{"compound": "KTiF2BrCl", "space_group": "I4/mmm", "method": "SevenNet-0 (machine-learned potential)", "ΔEf [eV/atom]": -2.47}
{"compound": "trigonal SnBi4S7", "space_group": "P-3m1", "system": "under uniaxial strain of -2.4% in the [11-20] direction", "method": "HSE06 hybrid DFT", "calculated band gap [eV]": 1.08}
{"compound": "orthorhombic HfPbO4", "space_group": "Pmmm", "system": "in the HfSnO4 lattice", "method": "r²SCAN0", "calculated band gap [eV]": 3.57}
{"compound": "cooperite (PtS)", "system": "applied [001]–[100] shear of +2.25%", "method": "revM11", "calculated direct band gap [eV]": 7.083, "measured": "unstrained PtS (tetragonal, B17, P42/mmc): optical gap = 0.8 eV (polycrystal)"}